formula & space group & system & theory & remark & result \\
\hline
HCHO adsorbed on bare anatase TiO2(101) & - & coverage 0.86 per nm², intact & rev-vdW-DF2//r²SCAN+rVV10 & - & energy of adsorption, negative when adsorption is favorable -0.87 eV \\
amorphous InGaZnO4 of low density (5.53 g/cm³) & - & In atom (neighbours O at 2.08, 2.10, 2.19, 2.20, 2.21 and 2.56 Å; nearest metal In at 3.26 Å), defect-free, quenched sample 5 & HSE06 ΔSCF on r²SCAN geometries & not checked against measurements; a learned potential made the glass & In 3d core-level binding energy shift relative to the In average in the defect-free film -0.45 eV \\
diamond cubic Si & Fd-3m & interstitial N, charge 0, spin 1/2, about Cs symmetry, nucleus: Si with 1 N at 1.78 Å and 4 Si at 2.33 to 2.65 Å, 2.65 Å from the atom with the most spin & PBEsol on HSE06 geometries & - & spin density integrated over the atom's Voronoi cell 0.025 electrons \\
(0001)-oriented wurtzite Al0.67Sc0.33N between shorted (110)-oriented tungsten electrodes & - & 6 cation planes thick, ordered alloy with zigzag chains of the rarer cation, bcc W strained to fit the film, abrupt single-domain model, at the interface that the polarization points away from & r²SCAN+rVV10 & not checked against measurements & areal density of Sc(film)–W(electrode) contacts 15.7 per nm²; d_min(Sc_film–W_electrode) 2.71 Å; interatomic distance averaged over Sc(film)···W(electrode) contacts 3.31 Å \\
H3PO4-assisted hydrolysis of the Si-Br bond of Si(SiH3)3-Br (cluster model of halogen-etched Si) in water & - & 3 further explicit waters, etchant at 1 mol/L, associative path & LC-ωPBE-D3(BJ)/SMD//B3LYP-D4 & this method missed its lab check; the change with temperature is unreliable; rough, as its top isn't a saddle & log₁₀(k_TST/s⁻¹) per bond (80 °C, [etchant] = 1 M) 5.7; log₁₀(k_TST/s⁻¹) per bond (160 °C, [etchant] = 1 M) 5.4 \\
wurtzite Al0.67Sc0.33N with Y on 16.7% of the cation sites & - & (0001) film at +3% biaxial strain, one quasi-random Al24Sc16Y8N48 cell & r²SCAN+rVV10 & not checked against measurements & piezoelectrically stiffened longitudinal sound velocity along the c axis 7.66 km/s \\
an isolated pair of neutral B and Na atoms & - & lowest electronic state found, relative to the separate atoms & scalar-relativistic MP2 & not checked against measurements & two-body interaction energy at 0.6 Å separation 101.6 eV; two-body interaction energy at 0.7 Å separation 60.26 eV; two-body interaction energy at 0.8 Å separation 37.52 eV; two-body interaction energy at 0.9 Å separation 24.66 eV; two-body interaction energy at 1 Å separation 17.04 eV; two-body interaction energy at 1.1 Å separation 12.24 eV \\
an adlayer of atomic Ru on Ru/Si-terminated CsCl-type RuSi(110) & - & 0.97 nm² cell & r²SCAN+rVV10//rev-vdW-DF2 & not checked against measurements; lies above a mixture of thinner and denser layers in rev-vdW-DF2; may include the slab's own magnetism & average formation energy per adsorbate at a coverage of 4.1 nm⁻², relative to bulk Ru 1.58 eV \\